First-principles data

Crystal & Case & Functional & Remark & Trap level E$_{t}$ − E$_{v}$ (+1/0) [eV] & Trap depth E$_{c}$ − E$_{t}$ (+1/0) [eV] \\
\hline
rutile GeO$_{2}$ & Ba$_{Ge}$ & HSE06 & not converged with the cell's size; the host's gap may be too narrow & 0.33 & 3.45 \\